Calculated properties

* junction of two bcc W(110) electrodes separated by B at 12.3 atoms per nm², written bottom/top, parallel close-packed rows: LAK + Landauer transport (remark: the same calculation in r2SCAN missed its lab check on sharp joins of pure metals; an idealized interface) area-normalized resistance 1.18 fΩ m², electron reflection coefficient R (mean) 45.2 %, conductance per area from the Landauer formula 0.3820 ×10¹⁵ S/m²
* the fcc Cu(111) / 12 N atoms per nm² / fcc Cu(111) junction, listed from the bottom up, close-packed rows parallel, the two leads twinned: PBEsol + Landauer transport (remark: the same calculation in r2SCAN missed its lab check on sharp joins of pure metals; an idealized interface; a lower structure may exist) area-normalized resistance 3.18 fΩ m², electron reflection coefficient R (mean) 78.0 %, conductance per area from the Landauer formula 0.2454 ×10¹⁵ S/m²
* the Σ5 (210)[001] symmetric tilt grain boundary in CsCl-type RhAl: LAK + Landauer transport (remark: the same calculation in r2SCAN missed its lab check on pure metals' clean boundaries) area-normalized resistance 3.84 fΩ m², electron reflection coefficient R (mean) 61.8 %, conductance per area from the Landauer formula 0.1611 ×10¹⁵ S/m²
* C54-TiSi2(001)/C54-TiSi2(001) interface containing F at an areal density of 6.8 × 10¹⁴ atoms/cm², bottom → top, 0° between close-packed rows, axes a < b < c: r2SCAN + Landauer transport (remark: this method missed its lab check on sharp joins of pure metals; an idealized interface; a lower structure may exist) area-normalized resistance 2.53 fΩ m², electron reflection coefficient R (mean) 57.7 %, conductance per area from the Landauer formula 0.2279 ×10¹⁵ S/m²
* L12 Al3Sc(111) / Si-terminated fluorite CoSi2(111) junction, written bottom/top, 3:7 surface unit cells matched, mismatch strain up to 0.3%, each crystal twisted by 11° from the previous one (close-packed rows): r2SCAN + Landauer transport (remark: this method missed its lab check on sharp joins of pure metals; an idealized interface) area-normalized resistance 1.99 fΩ m², mean electron reflectivity (incidence from the lower Al3Sc) 47.7 %, ⟨R⟩ from the top CoSi2 side 65.3 %, conductance per area from the Landauer formula 0.2835 ×10¹⁵ S/m²
* Σ43 (335)[1-10] symmetric tilt grain boundary in rock-salt ZrN: LAK + Landauer transport (remark: the same calculation in r2SCAN missed its lab check on pure metals' clean boundaries) area-normalized resistance 1.43 fΩ m², electron reflection coefficient R (mean) 62.1 %, conductance per area from the Landauer formula 0.4353 ×10¹⁵ S/m²
* asymmetric 50.1° grain boundary (2 -3 0)/(-2 8 -7) (Σ39) in L12 Ni3Si: PBEsol + Landauer transport (remark: the same calculation in r2SCAN missed its lab check on pure metals' clean boundaries) area-normalized resistance 9.07 fΩ m², mean reflection coefficient for electrons arriving from the (2 -3 0) grain 72.2 %, mean reflection coefficient for electrons arriving from the (-2 8 -7) grain 72.5 %, conductance per area from the Landauer formula 0.07977 ×10¹⁵ S/m²
* bcc-W(110)/B1-TiN(001)/bcc-W(110) trilayer with 2 atomic layers of TiN, stack listed bottom to top, 15:12:15 surface unit cells, maximum strain 2.2%, twist between close-packed rows of successive crystals 8° then 8°: PBEsol+SOC + Landauer transport (remark: the same calculation in r2SCAN missed its lab check on sharp joins of pure metals; an idealized interface) area-normalized resistance 2.37 fΩ m², electron reflection coefficient R (mean) 64.0 %, conductance per area from the Landauer formula 0.2698 ×10¹⁵ S/m²